Q: What does r2SCAN meta-GGA give for PtCd2Ga (P6_3/mmc, no. 194)?
A: The unscreened Drude plasma energy is 5.97 eV, the lowest principal unscreened plasma frequency is 2.99 eV, the lowest plasmon frequency is 12.12 eV, the αs (opaque sample) is 39 %, the visible transmittance T_vis at a film thickness of 10 nm is 17 % and the spectral extent of optical hyperbolicity is 0.44 eV.

Q: What does r2SCAN meta-GGA give for MgHfAgIn (P4mm, no. 99)?
A: The unscreened Drude plasma energy is 4.64 eV, the lowest principal unscreened plasma frequency is 4.50 eV, the lowest plasmon frequency is 11.72 eV, the −ε1/ε2 at 633 nm is 0.01, the αs (opaque sample) is 40 % and the visible transmittance T_vis at a film thickness of 10 nm is 20 %.

Task: estimate the r2SCAN meta-GGA result for Ta4GaAl (P4/mcc).
Answer: unscreened Drude plasma energy 3.71 eV, lowest principal unscreened plasma frequency 3.00 eV, lowest plasmon frequency 20.00 eV, αs (opaque sample) 45 %, visible transmittance T_vis at a film thickness of 10 nm 19 % and spectral extent of optical hyperbolicity 0.00 eV

Task: estimate the r2SCAN meta-GGA result for La2PdAu3Al4 (P-4m2, no. 115).
Answer: unscreened Drude plasma energy 4.21 eV, lowest principal unscreened plasma frequency 2.45 eV, lowest plasmon frequency 12.35 eV, −ε1/ε2 at 633 nm 0.36, αs (opaque sample) 38 % and visible transmittance T_vis at a film thickness of 10 nm 32 %

Task: estimate the r2SCAN meta-GGA result for Y3NiGa5 (P-62m, no. 189).
Answer: unscreened Drude plasma energy 2.69 eV, lowest principal unscreened plasma frequency 2.51 eV, lowest plasmon frequency 14.33 eV, αs (opaque sample) 45 %, visible transmittance T_vis at a film thickness of 10 nm 22 % and spectral extent of optical hyperbolicity 0.00 eV

Q: What does r2SCAN meta-GGA give for V2FeAl (I4/mmm, no. 139)?
A: The unscreened Drude plasma energy is 2.68 eV, the lowest principal unscreened plasma frequency is 2.02 eV, the lowest plasmon frequency is 18.66 eV, the αs (opaque sample) is 42 %, the visible transmittance T_vis at a film thickness of 10 nm is 19 % and the spectral extent of optical hyperbolicity is 0.00 eV.

Q: What does r2SCAN meta-GGA give for Y2Pd2In (C2/c, no. 15)?
A: The unscreened Drude plasma energy is 3.19 eV, the lowest principal unscreened plasma frequency is 2.58 eV, the lowest plasmon frequency is 12.06 eV, the −ε1/ε2 at 633 nm is 0.57, the αs (opaque sample) is 40 % and the visible transmittance T_vis at a film thickness of 10 nm is 37 %.

Task: estimate the r2SCAN meta-GGA result for In3SnO6 (R-3).
Answer: unscreened Drude plasma energy 3.54 eV, lowest principal unscreened plasma frequency 3.46 eV, lowest plasmon frequency 1.80 eV, interband transition threshold 4.91 eV, energy width of the transparent range above the plasmon 3.11 eV and αs (opaque sample) 55 %